With r²SCAN+rVV10, we obtain for SnCoTiLi in F4̄3m, #216 a magnetic moment of 0.00 μB per atom.

Calculations on Tl₄OCl₂ in I4̄2m, #121 with r²SCAN+rVV10 yield a magnetic moment of 0.00 μB per atom.

With r²SCAN, we obtain for Pd₃KAs₄ in P6/mmm, #191 a magnetic moment of 0.00 μB per atom.

With r²SCAN, we obtain for Li2Hg3 in P4/mbm a magnetic moment of 0.00 μB per atom.

With r²SCAN, we obtain for PtB in R3̄m, #166 a magnetic moment of 0.00 μB per atom.

Calculations on PbSrF₆ in R3̄, #148 with GGA-PBEsol yield a magnetic moment of 0.00 μB per atom.

Calculations on RaAg2S2 in P-3m1 with r²SCAN yield a magnetic moment of 0.00 μB per atom.

Calculations on MoHfB₄ in P6/mmm, #191 with r²SCAN yield a magnetic moment of 0.00 μB per atom.